Relaxed structures from a DFT study of Si at the Σ9 (114)[1-10] symmetric tilt grain boundary in fcc Rh

They can include metastable forms and reference structures, such as a clean host or a free molecule. Learned potentials proposed many of the starting structures, and made any amorphous part.

A bicrystal and its third vector (Rh215Si), relaxed in r2SCAN:
216
Lattice="10.7498 0 0 5.3749 11.4019 -0.0011 0 -0.0024 24.4868" pbc="T T T"
Rh 3.359 2.84 0.063
Rh 6.047 2.841 0.063
Rh 8.734 2.84 0.063
Rh 11.422 2.842 0.064
Rh 6.047 10.681 0.657
Rh 8.735 10.681 0.657
Rh 11.422 10.682 0.657
Rh 14.108 10.681 0.657
Rh 3.361 6.329 1.079
Rh 6.047 6.326 1.081
Rh 8.732 6.329 1.079
Rh 11.422 6.333 1.076
Rh 2.015 1.375 1.727
Rh 4.703 1.378 1.729
Rh 7.39 1.378 1.729
Rh 10.079 1.375 1.727
Rh 2.014 4.121 2.222
Rh 4.701 4.125 2.227
Rh 7.39 4.125 2.228
Rh 10.077 4.121 2.223
Rh 6.045 8.621 2.238
Rh 8.734 8.623 2.238
Rh 11.421 8.624 2.239
Rh 14.107 8.623 2.238
Rh 6.047 11.059 3.194
Rh 8.733 11.062 3.194
Rh 11.421 11.062 3.194
Rh 14.11 11.062 3.193
Rh 4.702 6.619 3.373
Rh 7.392 6.619 3.373
Rh 10.079 6.617 3.371
Rh 12.764 6.617 3.371
Rh 3.357 2.266 3.847
Rh 6.046 2.267 3.85
Rh 8.736 2.266 3.846
Rh 11.421 2.264 3.846
Rh 4.702 9.163 4.439
Rh 7.391 9.164 4.439
Rh 10.077 9.163 4.441
Rh 12.765 9.163 4.441
Rh 3.357 4.725 4.658
Rh 6.046 4.727 4.657
Rh 8.735 4.726 4.658
Rh 11.421 4.722 4.653
Rh 2.016 0.38 5.325
Rh 4.703 0.378 5.325
Rh 7.39 0.378 5.325
Rh 10.077 0.38 5.324
Rh 6.046 7.226 5.624
Rh 8.735 7.225 5.625
Rh 11.422 7.217 5.625
Rh 14.108 7.226 5.625
Rh 2.013 2.847 6.136
Rh 4.701 2.85 6.128
Rh 7.392 2.85 6.128
Rh 10.08 2.846 6.136
Rh 6.046 9.88 6.621
Rh 8.733 9.877 6.621
Rh 11.421 9.877 6.621
Rh 14.109 9.878 6.621
Rh 4.702 5.324 6.925
Rh 7.39 5.323 6.925
Rh 10.077 5.315 6.923
Rh 12.765 5.315 6.923
Rh 0.672 0.976 7.6
Rh 3.361 0.971 7.602
Rh 6.047 0.973 7.597
Rh 8.732 0.972 7.602
Rh 4.701 7.939 7.803
Rh 7.392 7.939 7.802
Rh 10.087 7.935 7.806
Rh 12.756 7.935 7.806
Rh 3.351 3.436 8.411
Rh 6.047 3.431 8.403
Rh 8.743 3.435 8.41
Rh 11.422 3.441 8.446
Rh 7.39 10.481 8.874
Rh 10.081 10.479 8.873
Rh 12.761 10.479 8.873
Rh 15.453 10.481 8.874
Rh 3.365 6.044 9.048
Rh 8.727 6.043 9.049
Rh 6.046 6.038 9.051
Rh 11.421 6.061 9.089
Rh 2.014 1.582 10.023
Rh 4.704 1.565 10.024
Rh 7.391 1.565 10.023
Rh 10.081 1.582 10.022
Rh 11.422 8.435 10.025
Rh 6.047 8.481 10.001
Rh 8.734 8.48 10.005
Rh 14.111 8.481 10.005
Rh 4.703 4.311 10.517
Rh 7.391 4.311 10.518
Rh 10.078 4.382 10.571
Rh 12.766 4.384 10.572
Rh 11.421 10.742 11.173
Rh 6.046 10.762 11.17
Rh 8.737 10.774 11.157
Rh 14.105 10.775 11.157
Rh 3.427 6.423 11.573
Rh 6.047 6.421 11.59
Rh 8.667 6.423 11.574
Si 11.42 6.397 11.586
Rh 3.36 2.848 12.179
Rh 6.046 2.849 12.177
Rh 8.733 2.847 12.179
Rh 11.421 2.833 12.167
Rh 10.101 8.449 12.309
Rh 12.741 8.447 12.31
Rh 4.692 8.564 12.305
Rh 7.4 8.563 12.305
Rh 2.021 0.711 12.897
Rh 4.708 0.706 12.9
Rh 7.384 0.706 12.9
Rh 10.071 0.711 12.897
Rh 4.698 5.053 13.325
Rh 7.395 5.054 13.326
Rh 10.096 5.134 13.272
Rh 12.747 5.134 13.273
Rh 6.046 10.017 13.965
Rh 8.747 10.01 13.956
Rh 11.421 10.002 13.952
Rh 14.096 10.009 13.955
Rh 2.007 2.785 14.463
Rh 4.699 2.765 14.479
Rh 7.394 2.765 14.479
Rh 10.086 2.785 14.463
Rh 6.048 7.268 14.46
Rh 8.713 7.276 14.5
Rh 11.422 7.281 14.517
Rh 14.132 7.275 14.499
Rh 2.02 0.331 15.427
Rh 4.706 0.329 15.432
Rh 7.388 0.329 15.432
Rh 10.074 0.331 15.427
Rh 3.355 4.774 15.606
Rh 6.047 4.772 15.612
Rh 8.738 4.774 15.607
Rh 11.421 4.782 15.588
Rh 4.7 9.136 16.08
Rh 7.395 9.136 16.08
Rh 10.079 9.131 16.082
Rh 12.765 9.131 16.082
Rh 3.357 2.229 16.675
Rh 6.047 2.23 16.678
Rh 8.736 2.229 16.674
Rh 11.422 2.23 16.667
Rh 4.703 6.671 16.891
Rh 7.388 6.671 16.892
Rh 10.075 6.665 16.894
Rh 12.766 6.665 16.894
Rh 6.046 11.02 17.561
Rh 8.732 11.019 17.564
Rh 11.421 11.016 17.565
Rh 14.109 11.018 17.564
Rh 2.014 4.167 17.859
Rh 4.7 4.17 17.86
Rh 7.394 4.17 17.86
Rh 10.08 4.167 17.859
Rh 6.047 8.546 18.361
Rh 8.734 8.546 18.365
Rh 11.421 8.544 18.365
Rh 14.109 8.546 18.364
Rh 2.013 1.522 18.859
Rh 4.7 1.518 18.86
Rh 7.392 1.518 18.86
Rh 10.079 1.522 18.859
Rh 3.359 6.073 19.163
Rh 6.047 6.074 19.162
Rh 8.734 6.073 19.163
Rh 11.422 6.071 19.163
Rh 7.39 10.422 19.833
Rh 10.077 10.422 19.834
Rh 12.766 10.422 19.834
Rh 15.454 10.422 19.833
Rh 3.359 3.458 20.045
Rh 6.046 3.461 20.039
Rh 8.734 3.459 20.045
Rh 11.421 3.459 20.046
Rh 4.701 7.961 20.643
Rh 7.389 7.961 20.643
Rh 10.077 7.963 20.647
Rh 12.764 7.963 20.647
Rh 0.671 0.914 21.113
Rh 3.357 0.914 21.113
Rh 6.046 0.915 21.11
Rh 8.735 0.913 21.113
Rh 4.703 5.355 21.295
Rh 7.389 5.355 21.295
Rh 10.077 5.356 21.294
Rh 12.765 5.356 21.294
Rh 2.015 2.918 22.248
Rh 4.704 2.916 22.246
Rh 7.389 2.916 22.246
Rh 10.077 2.917 22.248
Rh 6.046 9.819 22.263
Rh 8.732 9.82 22.265
Rh 11.42 9.821 22.26
Rh 14.108 9.821 22.265
Rh 3.36 7.071 22.763
Rh 6.047 7.071 22.763
Rh 8.733 7.071 22.763
Rh 11.422 7.07 22.764
Rh 2.016 0.624 23.407
Rh 4.703 0.622 23.405
Rh 7.39 0.622 23.405
Rh 10.078 0.624 23.407
Rh 4.702 4.973 23.83
Rh 7.391 4.973 23.83
Rh 10.078 4.973 23.831
Rh 12.766 4.973 23.831
Rh 4.703 8.539 24.423
Rh 7.39 8.539 24.423
Rh 10.078 8.54 24.423
Rh 12.766 8.54 24.423

A bicrystal and its third vector (Rh53Si), relaxed in r2SCAN:
54
Lattice="2.6874 0 -0.0001 0 11.4019 -0.0117 -0.0005 -0.0251 24.4697" pbc="T T T"
Rh 0.672 2.849 0.063
Rh 0.673 10.703 0.653
Rh 0.673 6.334 1.104
Rh 2.016 1.396 1.732
Rh 2.016 4.144 2.246
Rh 0.671 8.637 2.238
Rh 0.672 11.076 3.185
Rh 2.015 6.643 3.4
Rh 0.672 2.278 3.856
Rh 2.015 9.177 4.434
Rh 0.672 4.742 4.666
Rh 2.016 0.385 5.318
Rh 0.672 7.261 5.669
Rh 2.016 2.855 6.138
Rh 0.672 9.879 6.611
Rh 2.015 5.33 6.92
Rh 0.672 0.972 7.588
Rh 2.015 7.97 7.866
Rh 0.672 3.464 8.416
Rh 2.016 10.462 8.869
Rh 0.671 6.09 9.068
Rh 2.016 1.579 9.925
Rh 0.671 8.485 10.143
Rh 2.015 4.362 10.586
Rh 0.673 10.858 11.114
Si 0.671 6.243 11.455
Rh 0.672 2.737 12.103
Rh 2.015 7.985 12.432
Rh 2.016 0.645 12.925
Rh 2.015 5.237 13.226
Rh 0.672 9.907 13.835
Rh 2.015 2.82 14.379
Rh 0.672 7.261 14.668
Rh 2.015 0.257 15.388
Rh 0.671 4.745 15.593
Rh 2.015 9.117 16.074
Rh 0.671 2.178 16.588
Rh 2.015 6.63 16.935
Rh 0.671 10.995 17.54
Rh 2.015 4.111 17.833
Rh 0.671 8.516 18.364
Rh 2.015 1.504 18.814
Rh 0.672 6.025 19.176
Rh 2.015 10.394 19.814
Rh 0.671 3.43 20.025
Rh 2.015 7.924 20.635
Rh 0.671 0.893 21.075
Rh 2.015 5.317 21.3
Rh 2.015 2.881 22.232
Rh 0.672 9.789 22.236
Rh 0.671 7.035 22.764
Rh 2.016 0.579 23.368
Rh 2.015 4.938 23.833
Rh 2.015 8.514 24.411
